DFT results

W(110) (clean surface), reaction [C2H5O]* + MoCl5 → Cl* + [C2H5O]MoCl4 at a full inhibitor layer of ethanol (bound by EtOH → C2H5O* + ½ H2; 6.7 per nm²), 1.48 nm² cell, gas at 10 Pa by transition-state theory on rev-vdW-DF2//r²SCAN+rVV10 (remark: not checked against measurements; a lower path may exist; each molecule is taken to wait as the bound ion; from a constrained structure, not a true saddle; other bonds change too; the adsorbed precursor is ionized, so this holds only at about one per cell; the separated products may be too high; with estimated vibrations) → log₁₀ of the net reaction rate per surface site (s⁻¹) at 250 °C, side reactions ignored -5.4, log₁₀ of the net reaction rate per surface site (s⁻¹) at 400 °C, side reactions ignored -2.9, log₁₀ of the net reaction rate per surface site (s⁻¹) at 550 °C, side reactions ignored -2.6
a-TiO2 slab with 4.1 surface OH per nm², reaction C4H9S* + H2 → BuSH + H* at a full inhibitor layer of butanethiol (bound by BuSH + OH* → C4H9S* + H2O; 2.7 per nm²), 1.46 nm² cell, gas at 10 Pa by transition-state theory on optB88-vdW//r²SCAN+rVV10 (remark: r2SCAN+rVV10 missed its lab check on layers' densities and losses; one patch of a glass that a learned potential made; the loss may only thin the layer) → log₁₀ of the net reaction rate per surface site (s⁻¹) at 150 °C, side reactions ignored -15.5, log₁₀ of the net reaction rate per surface site (s⁻¹) at 250 °C, side reactions ignored -11.1, log₁₀ of the net reaction rate per surface site (s⁻¹) at 350 °C, side reactions ignored -8.1, log₁₀ of the net reaction rate per surface site (s⁻¹) at 450 °C, side reactions ignored -6.0
a-SiO2 slab with 4.1 surface OH per nm², reaction O-H* + Si(NCO)4 → O-Si(NCO)3* + HNCO, 1.45 nm² cell, gas at 10 Pa by transition-state theory on HSE06-D3(BJ)//r²SCAN+rVV10 (remark: r2SCAN+rVV10 missed its lab check on sticking probabilities; one patch of a glass that a learned potential made; the adsorbed and transition states count from slightly different forms of the surface; the slab has a lower form) → log₁₀ of the net reaction rate per surface site (s⁻¹) at 150 °C, side reactions ignored -5.8, log₁₀ of the net reaction rate per surface site (s⁻¹) at 250 °C, side reactions ignored -5.4, log₁₀ of the net reaction rate per surface site (s⁻¹) at 350 °C, side reactions ignored -5.1, log₁₀ of the net reaction rate per surface site (s⁻¹) at 450 °C, side reactions ignored -4.9
amorphous HfO2 with 6.7 OH per nm², reaction [C4H4N]* + Hf(NMe2)4 → NMe2* + [C4H4N]Hf(NMe2)3 (Hf(NMe2)4 = tetrakis(dimethylamido)hafnium) at a full inhibitor layer of pyrrole (bound by pyrrole + OH* → C4H4N* + H2O; 3.3 per nm²), 1.19 nm² cell, gas at 10 Pa by transition-state theory on HSE06-D3(BJ)//r²SCAN+rVV10 (remark: not checked against measurements; from a constrained structure, not a true saddle; in the adsorbed product the ligand only bridges to the surface; one patch of a glass that a learned potential made; other bonds change too; the constraint may raise the top; with estimated vibrations) → log₁₀ of the net reaction rate per surface site (s⁻¹) at 150 °C, side reactions ignored -14.8, log₁₀ of the net reaction rate per surface site (s⁻¹) at 250 °C, side reactions ignored -13.4, log₁₀ of the net reaction rate per surface site (s⁻¹) at 350 °C, side reactions ignored -12.5
Mo(110) (clean surface), reaction RuCp2 → Ru(C5H5)* + C5H5* (RuCp2 = bis(cyclopentadienyl)ruthenium), 1.12 nm² cell, gas at 10 Pa by transition-state theory on optB88-vdW//r²SCAN+rVV10 (remark: r2SCAN+rVV10 missed its lab check on sticking probabilities; a higher saddle may lie on the way; crowded by its periodic images; the adsorbed molecule has a nearly broken bond; the product can fall back, so it assumes a further step that takes 1 s; with estimated vibrations) → log₁₀ of the net reaction rate per surface site (s⁻¹) at 150 °C, side reactions ignored 0.7, log₁₀ of the net reaction rate per surface site (s⁻¹) at 250 °C, side reactions ignored 2.9, log₁₀ of the net reaction rate per surface site (s⁻¹) at 350 °C, side reactions ignored 3.6, log₁₀ of the net reaction rate per surface site (s⁻¹) at 450 °C, side reactions ignored 3.1
Co(0001) (clean surface), reaction MoO2Cl2 → MoO2Cl* + Cl* at a full inhibitor layer of (dimethylamino)trimethylsilane (bound by SiMe3(NMe2) → SiC5H14N* + ½ H2; 2.0 per nm²), 1.47 nm² cell, gas at 10 Pa by transition-state theory on optB88-vdW//r²SCAN+rVV10 (remark: not checked against measurements; from a constrained structure, not a true saddle; the product can fall back, so it assumes a further step that takes 1 s; with estimated vibrations) → log₁₀ of the net reaction rate per surface site (s⁻¹) at 250 °C, side reactions ignored 2.9, log₁₀ of the net reaction rate per surface site (s⁻¹) at 400 °C, side reactions ignored 2.3, log₁₀ of the net reaction rate per surface site (s⁻¹) at 550 °C, side reactions ignored 1.9
amorphous Si3N4 with 4.3 NH2 and 4.3 NH per nm², reaction Mo(CO)6 → MoC6O6(NH2)* (in which the surface's Si-N bond parts, with what it took from the surface in brackets) at a full inhibitor layer of benzenethiol (bound by PhSH + NH2* → C6H5S* + NH3; 3.4 per nm²), 1.16 nm² cell, gas at 10 Pa by transition-state theory on HSE06-D3(BJ)//r²SCAN+rVV10 (remark: not checked against measurements; its edge-sharing tetrahedra may be unusually reactive; one patch of a glass that a learned potential made; the slab has a lower form; with estimated vibrations) → log₁₀ of the net reaction rate per surface site (s⁻¹) at 150 °C, side reactions ignored -30.8, log₁₀ of the net reaction rate per surface site (s⁻¹) at 250 °C, side reactions ignored -25.0, log₁₀ of the net reaction rate per surface site (s⁻¹) at 350 °C, side reactions ignored -21.0
bare Ru(0001), reaction Ru(tmm)(CO)3 → C7H5O3Ru* + H* (by C-H scission; Ru(tmm)(CO)3 = tricarbonyl(trimethylenemethane)ruthenium) at a full inhibitor layer of benzenethiol (bound by PhSH → C6H5* + S* + ½ H2; 1.9 per nm²), 1.57 nm² cell, gas at 10 Pa by transition-state theory on r²SCAN+rVV10 (remark: not checked against measurements; assumes that the H is carried off; the inhibitors move aside, over an unknown barrier; with estimated vibrations) → log₁₀ of the net reaction rate per surface site (s⁻¹) at 150 °C, side reactions ignored -12.9, log₁₀ of the net reaction rate per surface site (s⁻¹) at 250 °C, side reactions ignored -10.6, log₁₀ of the net reaction rate per surface site (s⁻¹) at 350 °C, side reactions ignored -9.1
Cu(111) (clean surface), reaction Hf(NMe2)4 → Hf(NMe2)3* + NMe2* (Hf(NMe2)4 = tetrakis(dimethylamido)hafnium) at a full inhibitor layer of acetylacetone (enol) (bound by Hacac → C5H7O2* + ½ H2; 2.7 per nm²), less one molecule per cell,, 1.48 nm² cell, gas at 10 Pa by transition-state theory on optB88-vdW//r²SCAN+rVV10 (remark: not checked against measurements; the inhibitors move aside, over an unknown barrier; the product can fall back, so it assumes a further step that takes 1 s; with estimated vibrations) → log₁₀ of the net reaction rate per surface site (s⁻¹) at 150 °C, side reactions ignored -18.9, log₁₀ of the net reaction rate per surface site (s⁻¹) at 250 °C, side reactions ignored -18.8, log₁₀ of the net reaction rate per surface site (s⁻¹) at 350 °C, side reactions ignored -18.7
Pt(111) (clean surface), reaction Mo(MeCp)(CO)2(NO) → Mo(MeCp)(CO)2* + NO* (Mo(MeCp)(CO)2(NO) = dicarbonyl(methylcyclopentadienyl)(nitrosyl)molybdenum), 1.07 nm² cell, gas at 10 Pa by transition-state theory on optB88-vdW//r²SCAN+rVV10 (remark: r2SCAN+rVV10 missed its lab check on sticking probabilities; its electronic state is in doubt; the product can fall back, so it assumes a further step that takes 1 s) → log₁₀ of the net reaction rate per surface site (s⁻¹) at 150 °C, side reactions ignored 3.5, log₁₀ of the net reaction rate per surface site (s⁻¹) at 250 °C, side reactions ignored 2.7, log₁₀ of the net reaction rate per surface site (s⁻¹) at 350 °C, side reactions ignored 2.2, log₁₀ of the net reaction rate per surface site (s⁻¹) at 450 °C, side reactions ignored 1.8
TiN(100) (clean surface), reaction Ru(tmm)(CO)3 → Ru(tmm)(CO)2* + CO* (Ru(tmm)(CO)3 = tricarbonyl(trimethylenemethane)ruthenium) at a full inhibitor layer of N,N-dimethylaniline (bound by PhNMe2 → C8H10N* + ½ H2; 2.2 per nm²), 1.78 nm² cell, gas at 10 Pa by transition-state theory on r²SCAN+rVV10 (remark: not checked against measurements; a by-product's leaving isn't counted; its electronic state is in doubt; the product can fall back, so it assumes a further step that takes 1 s; with estimated vibrations) → log₁₀ of the net reaction rate per surface site (s⁻¹) at 150 °C, side reactions ignored -22.5, log₁₀ of the net reaction rate per surface site (s⁻¹) at 250 °C, side reactions ignored -20.8, log₁₀ of the net reaction rate per surface site (s⁻¹) at 350 °C, side reactions ignored -19.6
H-passivated Si(110) with a single H bonded to every outermost Si atom, reaction Si-H* + SiH3Cl → Si-Cl* + SiH4, 1.25 nm² cell, gas at 10 Pa by transition-state theory on optB88-vdW//r²SCAN+rVV10 (remark: r2SCAN+rVV10 missed its lab check on sticking probabilities) → log₁₀ of the net reaction rate per surface site (s⁻¹) at 150 °C, side reactions ignored -17.6, log₁₀ of the net reaction rate per surface site (s⁻¹) at 250 °C, side reactions ignored -14.1, log₁₀ of the net reaction rate per surface site (s⁻¹) at 350 °C, side reactions ignored -11.7, log₁₀ of the net reaction rate per surface site (s⁻¹) at 450 °C, side reactions ignored -9.9
a-Al2O3 slab with 7.2 surface OH per nm², reaction O-H* + AlMe2(OiPr) → O-AlMe2* + iPrOH (AlMe2(OiPr) = isopropoxodimethylaluminium) at a full inhibitor layer of acetylacetone (enol) (bound by Hacac + OH* → C5H7O2* + H2O; 3.6 per nm²), less one molecule per cell,, 1.11 nm² cell, gas at 10 Pa by transition-state theory on r²SCAN+rVV10 (remark: not checked against measurements; from a constrained structure, not a true saddle; one patch of a glass that a learned potential made; the slab has a lower form; with estimated vibrations) → log₁₀ of the net reaction rate per surface site (s⁻¹) at 150 °C, side reactions ignored 4.4, log₁₀ of the net reaction rate per surface site (s⁻¹) at 250 °C, side reactions ignored 4.3, log₁₀ of the net reaction rate per surface site (s⁻¹) at 350 °C, side reactions ignored 4.1
a-WO3 surface (4.1 OH nm⁻²) representing the native oxide of tungsten, reaction Ru(tmm)(CO)3 → Ru(tmm)(CO)2* + CO (Ru(tmm)(CO)3 = tricarbonyl(trimethylenemethane)ruthenium) at a full inhibitor layer of (dimethylamino)trimethylsilane (bound by SiMe3(NMe2) + H* → SiC3H9* + C2H7N; 2.7 per nm²), less one molecule per cell,, 1.46 nm² cell, gas at 10 Pa by transition-state theory on HSE06-D3(BJ)//r²SCAN+rVV10 (remark: not checked against measurements; an unconfirmed saddle; one patch of a glass that a learned potential made; with estimated vibrations) → log₁₀ of the net reaction rate per surface site (s⁻¹) at 150 °C, side reactions ignored -11.9, log₁₀ of the net reaction rate per surface site (s⁻¹) at 250 °C, side reactions ignored -9.6, log₁₀ of the net reaction rate per surface site (s⁻¹) at 350 °C, side reactions ignored -8.0
amorphous Ta2O5 with 4.7 OH per nm², reaction O-H* + MoO2(acac)2 → O-MoO(OH)(acac)2* (MoO2(acac)2 = bis(acetylacetonato)dioxomolybdenum), 1.27 nm² cell, gas at 10 Pa by transition-state theory on HSE06-D3(BJ)//r²SCAN+rVV10 (remark: r2SCAN+rVV10 missed its lab check on sticking probabilities; one patch of a glass that a learned potential made; the product can fall back, so it assumes a further step that takes 1 s; the slab has a lower form; with estimated vibrations) → log₁₀ of the net reaction rate per surface site (s⁻¹) at 150 °C, side reactions ignored -13.8, log₁₀ of the net reaction rate per surface site (s⁻¹) at 250 °C, side reactions ignored -11.2, log₁₀ of the net reaction rate per surface site (s⁻¹) at 350 °C, side reactions ignored -10.8, log₁₀ of the net reaction rate per surface site (s⁻¹) at 450 °C, side reactions ignored -11.8
Si0.5Ge0.5(100), with OH on each dimer's Si and H on its Ge, on alternate sides of the row, reaction BuSH → SBu* + H* (by S-H scission, opening one of the surface's Si-Ge bonds; BuSH = butanethiol), 1.22 nm² cell, gas at 10 Pa by transition-state theory on rev-vdW-DF2//r²SCAN+rVV10 (remark: this method missed its lab check on sticking probabilities; one random arrangement of the alloy; the product can fall back, so it assumes a further step that takes 1 s) → log₁₀ of the net reaction rate per surface site (s⁻¹) at 150 °C, side reactions ignored -7.7, log₁₀ of the net reaction rate per surface site (s⁻¹) at 250 °C, side reactions ignored -7.5, log₁₀ of the net reaction rate per surface site (s⁻¹) at 350 °C, side reactions ignored -8.5, log₁₀ of the net reaction rate per surface site (s⁻¹) at 450 °C, side reactions ignored -9.2